Calculated properties

Calculations on the (001) surface of FeCo2Al8 (space group No. 71) (d_slab = 15.9 Å) with PBEsol (remark: not the ground state) yield an average DOS within approximately ±0.2 eV of the Fermi level of 0.362 states/eV per atom, a spin polarization near E_F of 4.74 % and a highest spin magnetic moment among all atomic sites of 0.622 μB.